DFT results

With DFT-PBE, we obtain for In2Ga3AlAs3P3 (P1) a mean distance from P to its 4 nearest neighbours of 2.461 Å.